the aqueous cleavage of the Si-Si bond of Si(OH)3-SiH2BH3⁻ (a cluster model of boron-doped silicon) by water, 3 further explicit waters, in pure water, associative path
functional: DLPNO-CCSD(T)/CBS//B3LYP-D4 plus ωB97M-V/SMD solvation
remark: this method missed its lab check
Gibbs free energy barrier at 25 °C (largest rise from the reactants or any preceding minimum): 169.5 kJ/mol
log10 of the reaction rate per bond in 1/s from the Eyring equation for pure water at 25 °C: -16.9

aqueous oxidation of the Si-P bond of SiH2(OH)-PH2 (a cluster model of phosphorus-doped silicon) by H2O2 with HCl, 3 further explicit waters, etchant at 1 mol/L, its parts already together, a second alternative to the lowest path found, multistep oxidation
functional: ωB97M-V/SMD//B3LYP-D4
remark: this method missed its lab check; probably too high, as this functional overestimates saddles with a long O-O bond
Gibbs free energy barrier at 25 °C (largest rise from the reactants or any preceding minimum): 104.3 kJ/mol

Si-O scission of Si(CH2SiH3)(OH)2-OSiH3 by HF2⁻ in water, modelling a low-k film or a silane-derived monolayer, with 3 extra explicit water molecules and 1 M etchant, via an associative route
functional: r2SCAN-D4/SMD//B3LYP-D4
remark: this method missed its lab check
Gibbs free energy barrier at 25 °C (largest rise from the reactants or any preceding minimum): 51.8 kJ/mol
log10(k_Eyring/s⁻¹) per bond at 25 °C with 1 mol/L etchant: 3.7

the aqueous cleavage of the Ge-H bond of Ge(GeH3)3-H (a cluster model of germanium) by HF2⁻ with NH4⁺, 3 further explicit waters, etchant at 1 mol/L, its parts already together, direct path with no adduct
functional: ωB97M-V/C-PCM//B3LYP-D4
remark: this method missed its lab check; ωB97M-V's barriers for Ge and SiGe are far above those from measured etch rates
Gibbs free energy barrier at 25 °C (largest rise from the reactants or any preceding minimum): 147.2 kJ/mol
log10 of the pseudo-first-order Eyring rate constant per bond in s⁻¹ at 25 °C and 1 mol/L preassociated etchant: -13.0

Ga-N bond breaking by HF(aq) plus H3O⁺(aq) in GaN modeled as a Ga(NH2)2(NH3)-NHGa(NH2)2(NH3) cluster, 3 additional explicit water molecules, 1 M preassociated etchant, incoming ligand binds to the metal first
functional: r2SCAN-D4/SMD//B3LYP-D4
remark: this method missed its lab check; the metal has fewer neighbors than in many solids, so may react far more easily than its film; the metal may hold too few waters; ωB97M-V's barriers on metals are below measured ones; forms with a further bridge, which can be much lower, were left out
Gibbs free energy barrier at 25 °C (largest rise from the reactants or any preceding minimum): 68.1 kJ/mol
log10 of the pseudo-first-order Eyring rate constant per bond in s⁻¹ at 25 °C and 1 mol/L preassociated etchant: 0.9

Si(NH2)3-NH2 + H2O reaction in aqueous solution (Si–N cleavage, silicon nitride cluster model), no further explicit waters, etchant at 1 mol/L, an alternative to the lowest path found, associative path
functional: DLPNO-CCSD(T)/CBS//B3LYP-D4 plus ωB97M-V/SMD solvation
remark: this method missed its lab check; ωB97M-V's Si-N barriers are far below those from measured etch rates
Gibbs free energy barrier at 25 °C (largest rise from the reactants or any preceding minimum): 103.7 kJ/mol

the aqueous cleavage of the W-O bond of WO2(OH)-OWO2OH (a cluster model of WO3) by H2SO4, 3 further explicit waters, etchant at 1 mol/L, its parts already together, a path on which the metal first binds the new group
functional: PBE0-D3(BJ)/SMD//B3LYP-D4
remark: this method missed its lab check; the metal has fewer neighbors than in many solids, so may react far more easily than its film; the metal may hold too few waters; ωB97M-V's barriers on metals are below measured ones; forms with a further bridge, which can be much lower, were left out
Gibbs free energy barrier at 25 °C (largest rise from the reactants or any preceding minimum): 34.8 kJ/mol
log10 of the pseudo-first-order Eyring rate constant per bond in s⁻¹ at 25 °C and 1 mol/L preassociated etchant: 6.7

Ge–Si bond oxidation reaction between Ge(SiH3)3-SiH3 (cluster representation of SiGe) and the aqueous H2O2/HCl system, concerted oxidation pathway, 3 extra explicit waters, 1 mol L⁻¹ pre-associated etchant
functional: LC-ωPBE-D3(BJ)/SMD//B3LYP-D4
remark: this method missed its lab check; ωB97M-V's barriers for Ge and SiGe are far above those from measured etch rates
Gibbs free energy barrier at 25 °C (largest rise from the reactants or any preceding minimum): 160.4 kJ/mol
log10 of the pseudo-first-order Eyring rate constant per bond in s⁻¹ at 25 °C and 1 mol/L preassociated etchant: -15.3

Si–H bond of SiH2(NH2)–H, a polysilazane or hydrogen-rich nitride cluster model, cleaved by HF2⁻ in water, with 3 extra explicit water molecules and 1 M etchant, via an associative route
functional: r2SCAN-D4/SMD//B3LYP-D4
remark: this method missed its lab check; probably overstates the barrier, as another protonated group would leave first
Gibbs free energy barrier at 25 °C (largest rise from the reactants or any preceding minimum): 57.0 kJ/mol
log10(k_Eyring/s⁻¹) per bond at 25 °C with 1 mol/L etchant: 2.8

the aqueous cleavage of the W-O bond of WO2(OH)-OWO2OH (a cluster model of WO3) by OH⁻, 6 further explicit waters, etchant at 1 mol/L, hydrolysis
functional: ωB97M-V/SMD//B3LYP-D4
remark: this method missed its lab check; the metal has fewer neighbors than in many solids, so may react far more easily than its film; the metal may hold too few waters; ωB97M-V's barriers on metals are below measured ones; forms with a further bridge, which can be much lower, were left out
Gibbs free energy barrier at 25 °C (largest rise from the reactants or any preceding minimum): 36.6 kJ/mol
log10(k_Eyring/s⁻¹) per bond at 25 °C with 1 mol/L etchant: 6.4

F⁻-induced Si–H bond scission in the SiGeSn model cluster Si(SiH3)(SnH3)(OH)–H in water, with 3 extra explicit water molecules and 1 M etchant, via an associative route
functional: LC-ωPBE-D3(BJ)/SMD//B3LYP-D4
remark: this method missed its lab check
Gibbs free energy barrier at 25 °C (largest rise from the reactants or any preceding minimum): 94.9 kJ/mol
log10(k_Eyring/s⁻¹) per bond at 25 °C with 1 mol/L etchant: -3.8

acid hydrolysis of the Ga–N bond in the GaN cluster model Ga(OH)2(H2O)-NH2 by aqueous H3O⁺, with 3 extra water molecules treated explicitly, 1 mol L⁻¹ etchant, via hydrolysis
functional: LC-ωPBE-D3(BJ)/SMD//B3LYP-D4
remark: this method missed its lab check; the metal has fewer neighbors than in many solids, so may react far more easily than its film; the metal may hold too few waters; ωB97M-V's barriers on metals are below measured ones
Gibbs free energy barrier at 25 °C (largest rise from the reactants or any preceding minimum): 57.3 kJ/mol
log10(k_Eyring/s⁻¹) per bond at 25 °C with 1 mol/L etchant: 2.8

reaction of HF in water that breaks the Si-O bond of Si(OH)3-OSi(CH3)3 (cluster model of a silylated oxide or low-k film), with 3 extra explicit water molecules and 1 M etchant, via an associative route
functional: r2SCAN-D4/SMD//B3LYP-D4
remark: this method missed its lab check
Gibbs free energy barrier at 25 °C (largest rise from the reactants or any preceding minimum): 53.6 kJ/mol
log10(k_Eyring/s⁻¹) per bond at 25 °C with 1 mol/L etchant: 3.4

the aqueous cleavage of the Sc-N bond of ScF2(H2O)-NHSc(OH)2(H2O) (a cluster model of ScN) by OH⁻, 3 further explicit waters, etchant at 1 mol/L, hydrolysis
functional: LC-ωPBE-D3(BJ)/SMD//B3LYP-D4
remark: this method missed its lab check; the metal has fewer neighbors than in many solids, so may react far more easily than its film; the metal may hold too few waters; ωB97M-V's barriers on metals are below measured ones; forms with a further bridge, which can be much lower, were left out
Gibbs free energy barrier at 25 °C (largest rise from the reactants or any preceding minimum): 46.6 kJ/mol
log10(k_Eyring/s⁻¹) per bond at 25 °C with 1 mol/L etchant: 4.6

aqueous cleavage of the Si-B bond of SiH2(OH)-BH3⁻ (a cluster model of boron-doped silicon) by water (helped by NH3), explicit solvation by 3 extra waters, 1 molar etchant, direct channel, not via an adduct
functional: ωB97M-V/SMD//B3LYP-D4
remark: this method missed its lab check
Gibbs free energy barrier at 25 °C (largest rise from the reactants or any preceding minimum): 148.9 kJ/mol
log10(k_Eyring/s⁻¹) per bond at 25 °C with 1 mol/L etchant: -13.3
log_10 of the per-bond second-order Eyring rate constant (M⁻¹ s⁻¹) at 25 °C in the dilute limit: -13.3

aqueous cleavage of the Si-O bond of Si(CH=CH2)(CH3)2-OSiH3 (a cluster model of a silylated oxide or low-k film) by F⁻, with 3 extra explicit water molecules and 1 M etchant, via an associative route
functional: ωB97M-V/SMD//B3LYP-D4
remark: this method missed its lab check
Gibbs free energy barrier at 25 °C (largest rise from the reactants or any preceding minimum): 82.8 kJ/mol
log10(k_Eyring/s⁻¹) per bond at 25 °C with 1 mol/L etchant: -1.7
log_10 of the per-bond second-order Eyring rate constant (M⁻¹ s⁻¹) at 25 °C in the dilute limit: -1.7

splitting of SiH(OH)2-GeH3 (model cluster for SiGe) at its Si–Ge bond by the OH⁻ anion together with the N(CH3)4⁺ cation in aqueous medium, associative mechanism, 3 additional explicit waters, preformed etchant complex at 1 mol/L
functional: ωB97M-V/C-PCM//B3LYP-D4
remark: this method missed its lab check; ωB97M-V's barriers for Ge and SiGe are far above those from measured etch rates
Gibbs free energy barrier at 25 °C (largest rise from the reactants or any preceding minimum): 37.9 kJ/mol
log10 of the pseudo-first-order Eyring rate constant per bond in s⁻¹ at 25 °C and 1 mol/L preassociated etchant: 6.2

aqueous cleavage of the Si-P bond of SiH2(OH)-PH2 (a cluster model of phosphorus-doped silicon) by water (helped by NH3), with 3 extra explicit water molecules and 1 M etchant, via an associative route
functional: PBE0-D3(BJ)/SMD//B3LYP-D4
remark: this method missed its lab check
Gibbs free energy barrier at 25 °C (largest rise from the reactants or any preceding minimum): 44.0 kJ/mol
log10(k_Eyring/s⁻¹) per bond at 25 °C with 1 mol/L etchant: 5.1

water-induced Y–O bond scission in aqueous YCl2(H2O)-OY(OH)2(H2O) (a molecular model of Y2O3), microsolvated by 3 additional waters, hydrolysis in pure water
functional: ωB97M-V/SMD//B3LYP-D4
remark: this method missed its lab check; the metal has fewer neighbors than in many solids, so may react far more easily than its film; the metal may hold too few waters; ωB97M-V's barriers on metals are below measured ones; forms with a further bridge, which can be much lower, were left out
Gibbs free energy barrier at 25 °C (largest rise from the reactants or any preceding minimum): 58.3 kJ/mol
log10 of the reaction rate per bond in 1/s from the Eyring equation for pure water at 25 °C: 2.6

aqueous cleavage of the Ge-O bond of Ge(OH)3-OGe(OH)3 (a cluster model of GeO2) by oxalic acid, explicit solvation by 3 further H2O, 1 mol dm⁻³ etchant, associative mechanism as an alternative to the lowest route found
functional: ωB97M-V/C-PCM//B3LYP-D4
remark: this method missed its lab check
Gibbs free energy barrier at 25 °C (largest rise from the reactants or any preceding minimum): 69.6 kJ/mol